Computed values

crystal; case; theory; remark; O 1s chemical shift in binding energy, referenced to the average of all O sites in the defect-free film [eV]
amorphous InGaZnO4 of low density (5.24 g/cm³); "O atom (neighbours Zn at 1.84 Å (which has 4 O), In at 2.09 Å (5 O), In at 2.14 Å (5 O); 2.79 Å from the defect) at an O vacancy (charge +2; the missing O was bonded to 1 Ga and 3 Zn; nearest metals Zn at 1.8 Å, Ga at 2.0 Å, Zn at 2.8 Å, Zn at 2.8 Å and In at 3.5 Å)"; r2SCAN ΔSCF; "not checked against measurements; a learned potential made the glass; includes a lasting rearrangement of the glass; without the cell's charged background, about 0.2 eV higher per unit of positive charge"; -0.30